DFT results

tetragonal TiNi6Zn [P4/mmm, no. 123]
functional: DFT-r2SCAN
states at the Fermi level: 0.69 per eV per atom

orthorhombic Fe2ZrGa [Pmma, no. 51]
functional: DFT-r2SCAN
states at the Fermi level: 0.57 per eV per atom